Simulation summary

r2SCAN meta-GGA gives Co$_{2}$YGe$_{2}$ [I4/mmm] (-3% biaxial strain in the (001) plane) an ε$_{⊥}$ (normal to the (001) plane) of 2.763 %.
r2SCAN meta-GGA gives KHI$_{2}$ [I4/mcm] (-1.5% biaxial strain in the (001) plane) an ε$_{⊥}$ (normal to the (001) plane) of 1.242 %.
r2SCAN meta-GGA predicts that TiGeO$_{4}$ [I$\bar{4}$m2] (-1% biaxial strain in the (001) plane) has an ε$_{⊥}$ (normal to the (001) plane) of 1.164 %.
r2SCAN meta-GGA predicts that ZnIr$_{2}$V [P4/mmm] (-1% biaxial strain in the (001) plane) has an ε$_{⊥}$ (normal to the (001) plane) of 1.398 %.
HSE06 hybrid DFT predicts that chalcopyrite CdGeP2 [I-42d] (-0.5% biaxial strain in the (001) plane) has an ε$_{⊥}$ (normal to the (001) plane) of 0.564 %.
HSE06 hybrid DFT gives SnMnNa2S4 [I-4] (+3% (001) biaxial strain) an ε$_{⊥}$ (normal to the (001) plane) of -6.270 %.
r2SCAN meta-GGA gives CuGeP2 [I-42d] (+1% biaxial strain in the (001) plane) an ε$_{⊥}$ (normal to the (001) plane) of -1.210 %.
r2SCAN meta-GGA gives ZnMg$_{5}$O$_{6}$ [P4/mmm] (+1% biaxial strain in the (001) plane) an ε$_{⊥}$ (normal to the (001) plane) of -0.682 %.
r2SCAN meta-GGA predicts that ZnFe$_{6}$Ge [P4/mmm] (-0.8% biaxial strain in the (001) plane) has an ε$_{⊥}$ (normal to the (001) plane) of 1.155 %.
r2SCAN meta-GGA gives dicobalt boride (Co$_{2}$B) [I4/mcm] (+1.6% biaxial strain in the (001) plane) an ε$_{⊥}$ (normal to the (001) plane) of -1.593 %.
r2SCAN meta-GGA gives SnGeO$_{4}$ [I$\bar{4}$m2] (-1% biaxial strain in the (001) plane) an ε$_{⊥}$ (normal to the (001) plane) of 1.115 %.
HSE06 hybrid DFT predicts that AlCd$_{2}$AgTe$_{4}$ [I$\bar{4}$2m] (+3% biaxial strain in the (001) plane) has an ε$_{⊥}$ (normal to the (001) plane) of -4.005 %.